According to r2SCAN+rVV10//rev-vdW-DF2, the surface step Zn(C<sub>2</sub>H<sub>5</sub>)<sub>2</sub>* → Zn(C<sub>2</sub>H<sub>5</sub>)* + C<sub>2</sub>H<sub>5</sub>* on Mo (110) precovered by 2.3 (Cp) per nm² (surface cell area 1.75 nm²) (remark: the same calculation in rev-vdW-DF2 missed its lab check on clean surfaces' barriers; no saddle was found on the path) has a top of the proposed energy profile, referenced to the adsorbed reactant of 0.06 eV and a maximum energy along the proposed reaction path, relative to the gas-phase reactant of -1.75 eV.